Calculated properties

Se5S(001) slab [P2/c]; r2SCAN+rVV10; ionization energy 5.37 eV
LaNa6Sb3(101) slab [Immm]; r2SCAN; ionization energy 2.98 eV
SnGe2O6 [P42/mnm], (101) surface; r2SCAN; ionization energy 8.20 eV
Sr4Mn3O10 [Cmce], (010) surface; r2SCAN+U; ionization energy 4.33 eV
beryllium silicon nitride(110) slab [Pca2_1]; r2SCAN+rVV10; ionization energy 5.92 eV
Zn3MgTe4(102) slab [I-42m]; r2SCAN+rVV10; ionization energy 5.57 eV
Mg4Se3S [R-3m], (01-18) surface; r2SCAN+rVV10; ionization energy 5.48 eV
BeGeAs2(010) slab [Pmc2_1]; r2SCAN; ionization energy 5.10 eV
CuNbO3 [R-3c], (10-11) surface; r2SCAN; ionization energy 5.55 eV
CoGeTe(100) slab [P2_1/c], spin-unpolarized; r2SCAN+rVV10; ionization energy 5.00 eV
nitratine (nitrate of soda), (10-14) surface; r2SCAN; ionization energy 6.78 eV
Tm3O4F(111) slab [C2/c]; r2SCAN (remark: 4f levels left out); ionization energy 5.98 eV
FeN [F-43m], (110) surface; r2SCAN; ionization energy 4.37 eV
ReTl3O6(101) slab [P-1]; r2SCAN; ionization energy 5.29 eV
Nb2BaRa2O8(100) slab [C2/c]; r2SCAN; ionization energy 4.55 eV
CuSbTeSe(001) slab [Pnma]; r2SCAN+rVV10; ionization energy 4.97 eV
GdAuO3 [Pnma], (010) surface; r2SCAN; ionization energy 5.60 eV
Al4InN5(120) slab [I-4]; r2SCAN+rVV10; ionization energy 5.61 eV
Au2SbAsTe2(110) slab [P2_1/c]; r2SCAN; ionization energy 4.95 eV
NiMgO3(0001) slab [R-3], spin-unpolarized; r2SCAN+rVV10; ionization energy 7.64 eV
AlLiGe6(01-1) slab [P-1]; r2SCAN+rVV10; ionization energy 4.42 eV
InMg2SbN4(102) slab [I-42m]; r2SCAN; ionization energy 4.69 eV
RbVCl6 [C2/c], (111) surface; r2SCAN+rVV10; ionization energy 7.45 eV
mercury(I) tungstate(010) slab [C2/c]; r2SCAN+U; ionization energy 7.07 eV